Relaxed structures from a DFT study of these cases:
- tetrakis(dimethylamido)hafnium adsorbed on a full inhibitor layer of butylsilane (bound by SiH3(nBu) → SiC4H11* + ½ H2; 4.7 per nm²) on bare W(110)
- the reaction Hf(NMe2)4 → C8H23HfN4* + H* (by C-H scission; Hf(NMe2)4 = tetrakis(dimethylamido)hafnium) at a full inhibitor layer of butylsilane (bound by SiH3(nBu) → SiC4H11* + ½ H2; 4.7 per nm²) on bare W(110)
- the reaction [C4H10Si]H* + Hf(NMe2)4 → [C4H10Si]Hf(NMe2)3* + HNMe2 (Hf(NMe2)4 = tetrakis(dimethylamido)hafnium) at a full inhibitor layer of butylsilane (bound by SiH3(nBu) → SiC4H11* + ½ H2; 4.7 per nm²) on bare W(110)
- the reaction Hf(NMe2)4 → Hf(NMe2)3* + NMe2* (Hf(NMe2)4 = tetrakis(dimethylamido)hafnium) at a full inhibitor layer of butylsilane (bound by SiH3(nBu) → SiC4H11* + ½ H2; 4.7 per nm²) on bare W(110)
- tetrakis(dimethylamido)hafnium adsorbed on a full inhibitor layer of butylsilane (bound by SiH3(nBu) → SiC4H11* + ½ H2; 4.7 per nm²), less one molecule per cell, on bare W(110)
- the reaction [C4H10Si]H* + Hf(NMe2)4 → [C4H10Si]Hf(NMe2)3* + HNMe2 (Hf(NMe2)4 = tetrakis(dimethylamido)hafnium) at a full inhibitor layer of butylsilane (bound by SiH3(nBu) → SiC4H11* + ½ H2; 4.7 per nm²), less one molecule per cell, on bare W(110)
- the reaction Hf(NMe2)4 → C8H23HfN4* + H* (by C-H scission; Hf(NMe2)4 = tetrakis(dimethylamido)hafnium) at a full inhibitor layer of butylsilane (bound by SiH3(nBu) → SiC4H11* + ½ H2; 4.7 per nm²), less one molecule per cell, on bare W(110)
- the reaction Hf(NMe2)4 → Hf(NMe2)3* + NMe2* (Hf(NMe2)4 = tetrakis(dimethylamido)hafnium) at a full inhibitor layer of butylsilane (bound by SiH3(nBu) → SiC4H11* + ½ H2; 4.7 per nm²), less one molecule per cell, on bare W(110)

They can include metastable forms and reference structures, such as a clean host or a free molecule. Learned potentials proposed many of the starting structures, and made any amorphous part.

A slab (C32H90HfN4Si6W84), relaxed in r2SCAN+rVV10 with the first 42 atoms held:
217
Lattice="12.9382 0 0 -5.9863 11.47 0 0 0 32.5" pbc="T T F"
W 3.862 0.273 6
W 11.586 0.819 6
W 6.373 1.365 6
W 1.159 1.912 6
W 8.883 2.458 6
W 3.669 3.004 6
W -1.545 3.55 6
W 6.179 4.096 6
W 0.965 4.643 6
W 8.69 5.189 6
W 3.476 5.735 6
W -1.738 6.281 6
W 5.986 6.827 6
W 0.772 7.374 6
W 8.497 7.92 6
W 3.283 8.466 6
W -1.931 9.012 6
W 5.793 9.558 6
W 0.579 10.104 6
W -4.635 10.651 6
W 3.09 11.197 6
W 0 0 8.235
W 7.724 0.546 8.235
W 2.51 1.092 8.235
W 10.235 1.639 8.235
W 5.021 2.185 8.235
W -0.193 2.731 8.235
W 7.531 3.277 8.235
W 2.317 3.823 8.235
W 10.042 4.37 8.235
W 4.828 4.916 8.235
W -0.386 5.462 8.235
W 7.338 6.008 8.235
W 2.124 6.554 8.235
W -3.09 7.101 8.235
W 4.635 7.647 8.235
W -0.579 8.193 8.235
W 7.145 8.739 8.235
W 1.931 9.285 8.235
W -3.283 9.832 8.235
W 4.441 10.378 8.235
W -0.772 10.924 8.235
W 5.998 6.821 10.417
W -4.638 10.66 10.44
W 3.863 0.276 10.482
W 11.578 0.834 10.487
W 6.373 1.335 10.476
W 1.141 1.92 10.451
W 8.867 2.471 10.467
W 3.665 3 10.45
W -1.552 3.559 10.461
W 6.18 4.093 10.489
W 0.969 4.63 10.463
W 8.697 5.202 10.462
W 3.484 5.726 10.48
W -1.749 6.291 10.451
W 0.784 7.361 10.467
W 8.482 7.936 10.477
W 3.271 8.471 10.457
W -1.93 9.026 10.49
W 5.792 9.571 10.488
W 0.576 10.088 10.464
W 3.093 11.191 10.503
W 7.719 0.534 12.645
W 2.494 1.124 12.607
W 7.54 3.25 12.632
W 4.828 4.914 12.642
W -0.399 5.49 12.643
W 4.687 7.64 12.592
W 7.155 8.723 12.616
W 10.22 1.64 12.707
W 5.038 2.233 12.694
W -0.189 2.754 12.728
W 2.332 3.852 12.728
W 10.024 4.355 12.688
W 7.335 6.007 12.673
W 2.132 6.558 12.674
W -3.089 7.131 12.73
W -0.558 8.192 12.7
W 1.964 9.258 12.705
W -3.287 9.881 12.73
W 4.417 10.368 12.741
W -5.976 11.457 12.72
W -0.761 10.909 12.763
H 9.328 0.351 13.748
H -4.97 10.033 13.73
H -0.458 5.704 14.385
H 4.897 7.868 14.362
H 12.902 0.023 14.546
Si 3.959 0.815 14.529
H 5.065 2.245 14.503
H 9.897 4.217 14.514
H 7.23 5.773 14.496
Si 3.198 8.019 14.541
H -0.491 8.303 14.539
Si 11.859 1.333 14.575
H 2.361 4.035 14.578
Si 0.657 4.334 14.584
Si 8.957 5.651 14.56
Si -2.16 8.615 14.585
H -0.631 11.225 14.574
H 4.261 5.44 15.023
H 7.503 0.467 15.576
H 5.472 6.422 15.801
H 3.006 10.122 15.809
H 9.121 1.002 16.044
C 4.503 5.948 15.973
H 0.777 9.716 16.027
H 5.338 9.293 16.091
C 3.454 7.047 16.206
H 0.227 5.92 16.327
H 7.033 9.666 16.343
C 8.244 0.453 16.384
C 3.741 1.105 16.388
H 3.211 2.066 16.417
C 0.321 4.827 16.402
C 9.137 5.866 16.416
C -2.229 9.078 16.431
H -1.772 10.074 16.441
C 11.78 1.265 16.475
H -0.713 4.478 16.55
H 2.478 6.625 16.471
H -2.716 5.772 16.553
H 8.91 6.928 16.578
H -3.294 9.256 16.634
H 0.905 1.812 16.7
H 5.702 1.918 16.695
H 6.416 8.042 16.722
N 2.621 10.518 16.703
H 3.059 0.364 16.814
H 11.122 0.425 16.763
H 11.277 2.18 16.813
H 5.557 4.288 16.783
C 6.184 9.115 16.771
H 0.606 0.118 16.941
C 1.388 9.72 16.936
H 3.836 4.156 16.978
C 4.663 4.868 17.037
H 5.552 0.234 17.134
H 3.756 7.671 17.061
C 0.199 1.111 17.158
C 5.036 1.197 17.183
H 1.655 8.693 17.188
H 7.811 0.926 17.264
H 8.61 3.984 17.371
H 7.343 5.199 17.414
H -0.562 8.07 17.389
H 2.175 4.839 17.495
C 8.424 5.06 17.497
C 1.148 4.507 17.636
C -1.621 8.273 17.578
H -2.095 7.295 17.66
H 1.2 3.434 17.811
H 0.826 10.16 17.759
N 5.885 9.541 18.129
H 9.557 1.822 18.361
C 4.768 5.439 18.437
Hf 4.035 10.229 18.443
H 5.569 6.184 18.491
C 4.865 1.591 18.646
H -5.038 9.859 18.642
C 0.142 1.324 18.668
H 4.291 2.522 18.7
H 3.844 5.95 18.711
H 0.678 6.293 18.713
H 6.801 2.533 18.829
H -0.258 2.325 18.867
H -0.495 5.018 18.938
C 0.584 5.211 18.868
C 8.905 5.527 18.874
H 8.878 6.624 18.879
C -1.783 9.008 18.91
H -1.141 9.899 18.919
H 2.184 1.946 19.027
H 9.965 5.262 18.98
H -2.809 9.391 18.973
C 7.003 9.355 19.022
H 1.949 0.211 19.124
H 12.36 0.623 19.096
H 7.251 8.288 19.13
H 4.271 0.833 19.166
H 4.97 4.673 19.19
C 6.2 1.781 19.348
H 6.78 0.85 19.367
C 1.488 1.174 19.355
C 9.76 1.686 19.425
H 10.628 2.313 19.674
N 9.989 0.295 19.76
N 3.369 8.871 19.771
H 1.506 9.875 19.808
H 8.899 2.072 19.982
H 7.079 5.332 20.029
H 6.785 9.757 20.015
H 8.126 3.925 20.122
H 2.345 4.938 20.109
C 8.122 5.013 20.072
H -0.52 7.672 20.066
H 5.088 7.72 20.128
C -1.502 8.141 20.131
C 1.261 4.812 20.172
H -2.235 7.336 20.211
H 1.458 8.194 20.35
H 1.398 1.247 20.442
H 6.081 2.11 20.383
H 1.071 3.763 20.408
C 2.063 9.109 20.357
C 4.117 7.926 20.575
H 3.58 6.975 20.679
H 0.901 5.412 21.012
H 8.547 5.387 21.007
H -1.537 8.722 21.055
C 10.297 0.165 21.17
H 11.221 0.705 21.425
H 2.144 9.449 21.4
H 4.444 10.588 21.447
H 4.277 8.315 21.594
H 9.494 0.585 21.793
